Computed values

single-silanol-terminated (101) surface of α-cristobalite SiO2 with a hydroxyl density of 4.9 nm⁻², etch step (*O)3SiBr + H2O(g) → (*O)3Si(OH) + HBr(g) (H2O replacing Br), 1.63 nm² cell | rev-vdW-DF2//r2SCAN+rVV10 (remark: r2SCAN+rVV10 missed its lab check on barriers; a higher saddle may lie on the way) | E(TS) − E(adsorbed reactants) 0.95 eV | transition-state energy relative to the separated reactants 0.36 eV | reverse activation energy relative to the adsorbed products 0.97 eV
H-covered Si(001)-2×1, strained by −3.0% in its plane, reaction PH3(g) + H* → PH2* + H2(g) (exchange with a surface group; the two bonds swap partners) at a surface Si atom, 2.22 nm² cell | r2SCAN+rVV10 (remark: not checked against measurements) | surface reaction barrier from the adsorbed reactant, E_act 2.08 eV | transition-state energy relative to the separated reactants 1.92 eV | reverse activation energy from the adsorbed products 2.21 eV | ΔE‡_overall, largest rise from any state to a subsequent one, desorption step included 2.08 eV